{"formula": "cubic NiMo7", "sg": "#229", "case": "neutral Ni vacancy (V_{Ni}), 32-atom host supercell, Mo-rich regime", "xc": "DFT (r2SCAN)", "formation energy [eV]": 3.15}
{"formula": "monoclinic ordered Ba0.2Ca0.8Te", "sg": "#12", "case": "neutral Te vacancy (V_{Te}) (next to 6 Ca), pure-element reservoirs, 30-atom supercell", "xc": "PET-OMat-S (machine-learned potential)", "formation energy [eV]": 3.95}